| Crystal | Symmetry | Method | Remark | E_form [eV atom⁻¹] |
|---|---|---|---|---|
| Sc₂SnO | No. 194 | OFR2 | - | -1.78 |
| CrRh2Sn | I4/mmm | rSCAN | doubtful: it includes the strain energy of another functional's geometry | -0.40 |
| CdSnSeTe | P3m1 | r²SCAN+rVV10 | - | -0.32 |
| HfTaGaC | No. 164 | LAK | doubtful: it includes the strain energy of another functional's geometry | -0.68 |
| MnZnF4 | P1 | HSE06 | not the ground state | -2.70 |
| Pb5S2Te3 | R-3m | SOGGA | doubtful: it includes the strain energy of another functional's geometry | -0.39 |
| NbWMoS₆ | No. 156 | r²SCAN+SOC | doubtful: it includes the strain energy of another functional's geometry | -1.02 |
| Hf₆AlGaN | No. 216 | PET-OMat-S (machine-learned potential) | - | -0.58 |
| W2Ru | P-3m1 | vdW-DF | doubtful: it includes the strain energy of another functional's geometry | 0.23 |
| TiCrN | P4/nmm | RPA@PBEsol | doubtful: it includes the strain energy of another functional's geometry | -1.13 |
| Y₃Co₂Zn | No. 123 | HSE06 | doubtful | -0.39 |
| Mo₃VS₈ | No. 194 | MS-PBEl | doubtful: it includes the strain energy of another functional's geometry | -0.77 |
| In2Al2NAs3 | P3m1 | r2SCAN | - | -0.32 |
| In₄NAs₂Sb | No. 115 | MACE-MPA-0 (machine-learned potential) | - | 0.00 |
| Cr₃RuAl₄ | No. 123 | mBEEF | - | -0.35 |
| Pd2AuAgSn4 | P-3m1 | LAK | doubtful: it includes the strain energy of another functional's geometry | -0.08 |
| FeCoNi₆ | No. 123 | HSE06 | - | -0.19 |
| Zr₄FeCo | No. 97 | r2SCAN | - | -0.08 |
| Ca₂GaTe₄ | No. 11 | GAM | doubtful: it includes the strain energy of another functional's geometry | -0.64 |
| Ga₃Te₄ | No. 12 | r2SCAN | - | -0.25 |
| Ag₄Sn | No. 12 | PBEsol | - | -0.03 |
| Na₃SbTe₄ | No. 217 | r2SCAN | - | -0.65 |
| In₅Ga₃Se₇S | No. 156 | r²SCAN+D4 | doubtful: it includes the strain energy of another functional's geometry | -0.65 |
| Zr2SeS | Aem2 | PET-OMat-S (machine-learned potential) | - | -1.34 |